| compound | case | theory | remark | Ru 3d5/2 chemical shift referenced to the substrate's own Ru 3d5/2 line [eV] |
|---|---|---|---|---|
| clean RuAl(110) | surface Ru atom (bonded to 6 Al and 4 Ru, and to C and Al of the adsorbate; 0.2 Å above the adsorbate-free surface's top heavy atom; one of 2 alike) beside intact adsorbed AlMe3, θ = 1.00 nm⁻² | RPBE ΔSCF on r²SCAN+rVV10 geometries | its lab check passed, but had no case like this | 0.22 |